Formula  Space group  Case  Functional  Remark  Result
Hf$_2$SnSiO$_8$  No. 119  neutral point defect v$_\text{Hf}$ (4-fold site), 24 atoms per supercell  r2SCAN meta-GGA  -  net μ$_{spin}$ per cell 4 μ_B; maximum atom-resolved spin moment 0.498 μ_B
Na$_5$LiF$_6$  No. 164  neutral point defect v$_\text{F}$ (site 2 of 3), 36 atoms per supercell  DFT (PBE)  doubtful  net μ$_{spin}$ per cell 0.925 μ_B
cubic STO  -  neutral point defect v$_\text{Ti}$, 40 atoms per supercell  r2SCAN meta-GGA  doubtful: the moment doesn't fit the electron count, so bands are partly filled on this k-mesh  net μ$_{spin}$ per cell 3.333 μ_B; maximum atom-resolved spin moment 0.404 μ_B
Mg4ZnO5  R-3m  neutral Mg vacancy (site 1 of 2), 40-atom cell  DFT-LDA  doubtful: the moment doesn't fit the electron count, so bands are partly filled on this k-mesh  net μ$_{spin}$ per cell 1.865 μ_B; maximum atom-resolved spin moment 0.258 μ_B
Zn$_2$TiO$_4$ (zinc orthotitanate)  No. 95  neutral point defect H$_\text{i}$, 28 atoms per supercell  r2SCAN meta-GGA  -  net μ$_{spin}$ per cell 1 μ_B; maximum atom-resolved spin moment 0.472 μ_B
Cd$_3$S$_2$Se  No. 156  point defect Cl$_\text{Se}$ (site 2 of 2), dopant: Cl, 25%  DFT-LDA  doubtful  net μ$_{spin}$ per cell 0.146 μ_B; maximum atom-resolved spin moment 0.087 μ_B
MnFe$_2$Al  No. 71  point defect Cd$_\text{Al}$, +0.75% (100) biaxial strain ({110} of the parent cubic lattice), 1 out of 8 replaced  DFT (PBEsol)  doubtful: the moment doesn't fit the electron count, so bands are partly filled on this k-mesh  net μ$_{spin}$ per cell 0.702 μ_B; maximum atom-resolved spin moment 2.170 μ_B
ordered Cd$_{0.5}$Zn$_{0.5}$S  No. 156  point defect Au$_\text{Cd}$ (site 1 of 2), dopant: Au, 25%  PBE+D3(BJ)  doubtful  net μ$_{spin}$ per cell 0.131 μ_B; maximum atom-resolved spin moment 0.085 μ_B
GaAl$_5$Sb$_6$  No. 156  neutral point defect Sb$_\text{i}$, 36 atoms per supercell  DFT (PBE)  doubtful  net μ$_{spin}$ per cell 0.334 μ_B; maximum atom-resolved spin moment 0.042 μ_B
Rh2O3(II)-type indium(III) oxide  -  point defect N$_\text{O}$ (site 1 of 2), substituted fraction x = 1/24  r²SCAN+rVV10  -  net μ$_{spin}$ per cell 1 μ_B; maximum atom-resolved spin moment 0.670 μ_B
Cs$_2$CuNbSe$_4$  No. 70  point defect Zn$_\text{Cu}$, dopant: Zn, 25%  DFT (PBE)  doubtful  net μ$_{spin}$ per cell 0.000 μ_B; maximum atom-resolved spin moment 0.000 μ_B
In$_7$Te$_{10}$  No. 155  neutral point defect v$_\text{In}$ (site 3 of 3), 34 atoms per supercell  r2SCAN meta-GGA  doubtful  net μ$_{spin}$ per cell 1 μ_B